Computed values

Crystal; Space group; System; experimental value; Theory; Result
triclinic Sn4TeS3; P-1, no. 2; -; -; r2SCAN+rVV10; E_f -0.43 eV per atom
La2MgMnO6; R-3; gap: HSE06, wavelength: 193, thickness: 500; -; r2SCAN+U with independent particles and HSE06's gap; "α at λ = 193 nm 45.10 per μm; photovoltaic efficiency limit for an absorber thickness of 500 nm 0.0 %; IPA optical dielectric constant 4.79; V-number 25.0"
tetragonal Zr3SiO8; I-42m, no. 121; -; -; LDA, of the electrons alone, at long wavelengths; "refractive index 2.238; birefringence Δn 0.072"
orthorhombic Ac3BiO7; Cmcm, no. 63; -; -; DFT-HSE06; "calculated minimum direct band gap 2.74 eV; density 8.81 g cm⁻³; energy relative to the most stable decomposition products -41 meV/atom"
monoclinic Cu2Ga2Se3S(110); C2, no. 5; -; -; DFT-r2SCAN; γ_surf 0.46 J m-2
rhombohedral Sr2NH; R-3m, no. 166; -; -; r2SCANh, of the electrons alone, at long wavelengths; "birefringence Δn 0.061; refractive index 2.176"
NH4Br; P-43m; -; NH4Br (solid, Pm-3m): formation enthalpy = -270.8 kJ/mol (298 K); optB86b-vdW; E_f -0.54 eV per atom
tetragonal Ca2PrZn; I4/mmm, no. 139; -; -; r2SCAN+rVV10, with independent particles; "Im(ñ) of the film at 193 nm 1.69; real part of the film's complex refractive index at 193 nm 1.07; thickness for OD 3 at 193 nm 67 nm"
rhombohedral AlSiTe; R-3m, no. 166; -; -; DFT-r2SCAN; mean atomic volume 28.0 A^3/atom
YZn11Al; C2/m; -; -; DFT-r2SCAN; "300 K resistivity of 8-nm-wide square nanowires from r2SCAN, corrected for spin-orbit interaction where applicable 20.2 micro-ohm cm; r2SCAN Drude scattering time τ of electrons at 300 K, including any SOC correction 10.9 fs; Ziman resistivity ρ_e-ph at T = 77 K (r²SCAN plus SOC correction, if any) 2.54 micro-ohm cm; plasma energy ħω_p calculated with r2SCAN, including any SOC shift 5.72 eV; d ln ρ_e-ph/dT at T = 300 K (r2SCAN, SOC-corrected where applicable) 0.353 % per K; resistivity anisotropy ρ_max/ρ_min (r2SCAN, with any spin-orbit correction) 1.61"
rhombohedral LiAg6F12; R-3, no. 148; -; -; Meep, on r2SCAN; "extinction ratio of the wire grid at 248 nm 3.3 dB; 248 nm transmittance as a wire-grid polarizer 54 %"
Nd3GaTe2; Immm; -; -; DFT-HSE06; mean atomic volume 30.8 A^3/atom